Calculated properties

PBEsol predicts that TiCoPtAl in I-4m2 has a lowest optical phonon at the zone centre (negative if imaginary) of 117.8 cm⁻¹.
PBEsol gives half-Heusler ZrNiSn in F-43m a lowest optical phonon at the zone centre (negative if imaginary) of 198.8 cm⁻¹ and a birefringence (extraordinary less ordinary index) of 0.000.
PBEsol gives CoAg3Cu4 in P2/m a lowest optical phonon at the zone centre (negative if imaginary) of 23.66 cm⁻¹.
EAM (force field) gives Ni8PdAu3 in P-6m2 a lowest optical phonon at the zone centre (negative if imaginary) of -66.36 cm⁻¹.
optPBE-vdW predicts that TiIrCoPt in F-43m has a lowest optical phonon at the zone centre (negative if imaginary) of 69.48 cm⁻¹.
PBEsol gives Cu2Au3Ge in Cmmm a lowest optical phonon at the zone centre (negative if imaginary) of -27.77 cm⁻¹.
When unstrained La2SiO5 (P21/c) is measured, the refractive index is 1.875 (at 589 nm, greatest principal value). r²SCAN gives La2SiO5 in C2/c (-1.5% biaxial strain in the (001) plane) a lowest optical phonon at the zone centre (negative if imaginary) of 36.93 cm⁻¹, a mean electronic relative permittivity of 3.398 and a long-wavelength refractive index (mean over directions) of 1.843.
rVV10 gives C3H12GaN in R3m (at 8 GPa) a lowest optical phonon at the zone centre (negative if imaginary) of -276.6 cm⁻¹.
PET-OMAD-S (machine-learned potential) gives Cs2SiH6 in Fm-3m a lowest optical phonon at the zone centre (negative if imaginary) of 66.92 cm⁻¹.
PBEsol predicts that Y3PdNiCuAl3 in P-6 has a lowest optical phonon at the zone centre (negative if imaginary) of 108.2 cm⁻¹.
MACE-MPA-0 (machine-learned potential) gives ZrTaSiGe in Pmmm a lowest optical phonon at the zone centre (negative if imaginary) of -65.79 cm⁻¹.
SevenNet-0 (machine-learned potential) predicts that YSc6InN8 in C2/m has a lowest optical phonon at the zone centre (negative if imaginary) of 125.0 cm⁻¹.
SevenNet-0 (machine-learned potential) gives Zn2Si2P3Sb in C2 a lowest optical phonon at the zone centre (negative if imaginary) of 72.65 cm⁻¹.
PBEsol predicts that Hf8Ru3Zn in P4/mmm has a lowest optical phonon at the zone centre (negative if imaginary) of 37.39 cm⁻¹.
PET-OMat-S (machine-learned potential) gives Ba2Os3O8 in C2/m a lowest optical phonon at the zone centre (negative if imaginary) of 87.65 cm⁻¹.
HSE06 gives Au7Ni in I4/mmm a lowest optical phonon at the zone centre (negative if imaginary) of 56.94 cm⁻¹.
MACE-MPA-0 (machine-learned potential) gives NiPdSi2 in P4mm a lowest optical phonon at the zone centre (negative if imaginary) of 123.8 cm⁻¹.
PET-OMat-S (machine-learned potential) gives Al4B2N4AsP in Cm a lowest optical phonon at the zone centre (negative if imaginary) of 149.2 cm⁻¹.
PBEsol gives TiTaMoCo in F-43m a lowest optical phonon at the zone centre (negative if imaginary) of 183.0 cm⁻¹.
PBEsol predicts that CmPt2 in Fd-3m (at 6 GPa) has a lowest optical phonon at the zone centre (negative if imaginary) of 47.67 cm⁻¹.
MACE-MPA-0 (machine-learned potential) predicts that Sc2SbTe in R-3m has a lowest optical phonon at the zone centre (negative if imaginary) of 107.7 cm⁻¹.
MACE-MPA-0 (machine-learned potential) gives BaGa2B2Se7 in R32 a lowest optical phonon at the zone centre (negative if imaginary) of -86.37 cm⁻¹.
HSE06 predicts that Hf2Al in Cmcm has a lowest optical phonon at the zone centre (negative if imaginary) of 74.67 cm⁻¹.
PET-OMat-S (machine-learned potential) gives Rb2SCl4Br2 in I4/mmm a lowest optical phonon at the zone centre (negative if imaginary) of 18.41 cm⁻¹.
SevenNet-0 (machine-learned potential) predicts that CoCu2Ti4 in R-3m has a lowest optical phonon at the zone centre (negative if imaginary) of 52.49 cm⁻¹.
MACE-MPA-0 (machine-learned potential) gives Ca2AuGe2 in C2/m a lowest optical phonon at the zone centre (negative if imaginary) of 44.49 cm⁻¹.
MACE-MPA-0 (machine-learned potential) gives Fe2CoPt2Ni in P4mm a lowest optical phonon at the zone centre (negative if imaginary) of 68.02 cm⁻¹.
PET-OMat-S (machine-learned potential) gives Gd2InO2 in I4/mmm a lowest optical phonon at the zone centre (negative if imaginary) of 51.82 cm⁻¹.
PBEsol predicts that Sc5TiZn6 in Immm has a lowest optical phonon at the zone centre (negative if imaginary) of 45.03 cm⁻¹.
r²SCAN gives PdNi5 in P-62m a lowest optical phonon at the zone centre (negative if imaginary) of 96.44 cm⁻¹.
SevenNet-0 (machine-learned potential) gives Cu3Mg in Pm-3m a lowest optical phonon at the zone centre (negative if imaginary) of 151.5 cm⁻¹.
HSEsol gives Ta3TiC2Si2 in P3m1 a lowest optical phonon at the zone centre (negative if imaginary) of 87.68 cm⁻¹.